Simulation summary

amorphous gallium-zinc oxide (1:2 Ga:Zn), O atom (bonded to 2 Ga and 2 Zn; to 1 Ga and 2 Zn without the defect; 3.59 Å from the defect) at an O vacancy (charge +2; the missing O was bonded to 4 Zn; nearest metals Zn at 2.1 Å, Zn at 2.4 Å, Zn at 2.5 Å, Zn at 2.9 Å and Ga at 3.0 Å) / r²SCAN (remark: not checked against measurements; a learned potential made the glass; includes a lasting rearrangement of the glass; without the cell's charged background, about 0.2 eV higher per unit of positive charge; with the core hole its sign may differ) / initial-state O 1s binding-energy shift (relative to its element's mean in the defect-free film) 0.14 eV / initial-state O 1s binding-energy shift (relative to the same atom without the defect) 0.35 eV
amorphous InGaZnO4 cooled from the melt at 3 K/ps, O atom (bonded to 2 In and 1 Zn; to 2 In, 1 Ga and 1 Zn without the defect; 1.60 Å from the defect) at an O vacancy holding two H (charge +2; as one H on metal and a hydroxyl; the missing O was bonded to 1 In, 1 Ga and 2 Zn; nearest metals Ga at 1.9 Å, Zn at 2.1 Å, Zn at 2.5 Å, In at 2.6 Å and Ga at 3.5 Å) / r²SCAN (remark: not checked against measurements; a learned potential made the glass; includes a lasting rearrangement of the glass; without the cell's charged background, about 0.2 eV higher per unit of positive charge; with the core hole its sign may differ) / initial-state O 1s binding-energy shift (relative to its element's mean in the defect-free film) 0.22 eV / initial-state O 1s binding-energy shift (relative to the same atom without the defect) -0.09 eV
amorphous indium-zinc oxide (1:1 In:Zn), O atom (bonded to 4 Zn; 2.96 Å from the defect) at an O vacancy (charge 0; the missing O was bonded to 2 In and 1 Zn; nearest metals In at 1.7 Å, Zn at 1.7 Å, In at 1.8 Å, Zn at 3.4 Å and Zn at 3.5 Å) / r²SCAN (remark: not checked against measurements; a learned potential made the glass; with the core hole its sign may differ) / initial-state O 1s binding-energy shift (relative to its element's mean in the defect-free film) 0.59 eV / initial-state O 1s binding-energy shift (relative to the same atom without the defect) 0.21 eV
amorphous oxide with a metal composition of In:Ga:Zn = 1:3:6, O atom (bonded to 1 In, 1 Ga and 1 Zn; 2.44 Å from the defect) at an O vacancy holding two H (charge +2; as one H on metal and a hydroxyl; the missing O was bonded to 1 In, 1 Ga and 1 Zn; nearest metals Ga at 2.1 Å, Zn at 2.5 Å, In at 2.7 Å, Zn at 3.3 Å and Ga at 3.5 Å) / r²SCAN (remark: not checked against measurements; a learned potential made the glass; without the cell's charged background, about 0.2 eV higher per unit of positive charge; with the core hole its sign may differ) / initial-state O 1s binding-energy shift (relative to its element's mean in the defect-free film) -0.15 eV / initial-state O 1s binding-energy shift (relative to the same atom without the defect) 0.37 eV
amorphous In-Ga-Zn oxide (In:Ga:Zn = 2:1:1), O atom (bonded to 1 In and 2 Ga; 1.68 Å from the defect) at an O vacancy holding two H (charge +2; as one H on metal and a hydroxyl; the missing O was bonded to 1 In, 1 Ga and 2 Zn; nearest metals In at 1.8 Å, Zn at 2.0 Å, Zn at 2.2 Å, Ga at 2.4 Å and Zn at 3.6 Å) / r²SCAN (remark: not checked against measurements; a learned potential made the glass; without the cell's charged background, about 0.2 eV higher per unit of positive charge; with the core hole its sign may differ) / initial-state O 1s binding-energy shift (relative to its element's mean in the defect-free film) -0.03 eV / initial-state O 1s binding-energy shift (relative to the same atom without the defect) 0.42 eV
amorphous oxide with a metal composition of In:Ga:Zn = 1:1:4, O atom (bonded to 2 In and 2 Zn; 3.17 Å from the defect) at an O vacancy holding one H (charge +1; as H on metal; the missing O was bonded to 1 In and 2 Zn; nearest metals Zn at 1.8 Å, In at 2.0 Å, Zn at 3.0 Å, Zn at 3.1 Å and Ga at 3.1 Å) / r²SCAN (remark: not checked against measurements; a learned potential made the glass; without the cell's charged background, about 0.2 eV higher per unit of positive charge; with the core hole its sign may differ) / initial-state O 1s binding-energy shift (relative to its element's mean in the defect-free film) 0.41 eV / initial-state O 1s binding-energy shift (relative to the same atom without the defect) 0.16 eV
amorphous In2O3, O atom (bonded to 4 In; 3.48 Å from the defect) at interstitial H (charge -1; as a hydroxyl; nearest metals In at 2.3 Å, In at 2.6 Å, In at 2.7 Å, In at 2.8 Å and In at 3.0 Å) / r²SCAN (remark: not checked against measurements; a learned potential made the glass; it may ionize in a larger cell; metals trap two of the electrons, and in HSE06 such forms are almost never as stable as charge +1; includes a lasting rearrangement of the glass; without the cell's charged background, about 0.2 eV higher per unit of positive charge; with the core hole its sign may differ) / initial-state O 1s binding-energy shift (relative to its element's mean in the defect-free film) 0.07 eV / initial-state O 1s binding-energy shift (relative to the same atom without the defect) -0.25 eV
amorphous oxide with a metal composition of In:Ga:Zn = 1:1:2, O atom (bonded to 1 In and 2 Ga; 2.41 Å from the defect) at interstitial H (charge -1; as a hydroxyl; nearest metals Ga at 2.4 Å, In at 2.7 Å, In at 2.8 Å, Zn at 3.0 Å and In at 3.0 Å) / r²SCAN (remark: not checked against measurements; a learned potential made the glass; it may ionize in a larger cell; metals trap two of the electrons, and in HSE06 such forms are almost never as stable as charge +1; includes a lasting rearrangement of the glass; without the cell's charged background, about 0.2 eV higher per unit of positive charge; with the core hole its sign may differ) / initial-state O 1s binding-energy shift (relative to its element's mean in the defect-free film) 0.06 eV / initial-state O 1s binding-energy shift (relative to the same atom without the defect) -0.01 eV